Simulation summary

Formula, Case, Theory, Adsorption-induced deformation energy of the surface [eV], E_def(adsorbate) [eV], Interaction energy of the strained adsorbate and surface in the distortion/interaction analysis [eV], Nonlocal vdW term of the adsorption energy [eV]
C2H5 adsorbed on hydroxylated α-cristobalite SiO2(101) with 4.9 single Si–OH groups per nm², "coverage 0.61 per nm², intact", r2SCAN+rVV10, 0.06, 0.01, -0.45, -0.15